Simulation summary

a-HfO2 slab with 6.7 surface OH per nm², reaction OH* + FC6H4NH2 → C6H5FN* + H2O, supercell area 1.19 nm², p_gas = 10 Pa by transition-state theory on r2SCAN+rVV10 (remark: this method missed its lab check on sticking probabilities; a lower path may exist; one patch of a glass that a learned potential made) => log10 of the net rate per site in s⁻¹, ignoring competing reactions (150 °C) -5.1, log10 of the net rate per site in s⁻¹, ignoring competing reactions (250 °C) -2.4, log10 of the net rate per site in s⁻¹, ignoring competing reactions (350 °C) -1.6, log10 of the net rate per site in s⁻¹, ignoring competing reactions (450 °C) -0.9
α-cristobalite SiO2 cut along the (101) plane and hydroxylated to 4.9 Q³ Si–OH groups per nm², etch step (*O)2(*S)SiF + HF(g) + H2O(g) → (*O)2SiF2 + *SH + H2O(g) (HF breaking the Si-S back bond, with H2O as the proton's relay; S in place of one of the site's O neighbours), simulation cell of 1.63 nm² by HSE06-D3(BJ)//r2SCAN+rVV10 with a CCSD(T) cluster correction (remark: r2SCAN+rVV10 missed its lab check on barriers) => activation barrier (from the adsorbed state) 1.27 eV, transition-state energy (relative to the separated reactants) 0.05 eV, reverse barrier (from the adsorbed products) 0.50 eV, overall barrier (largest rise from any state to a later one, desorption included) 1.27 eV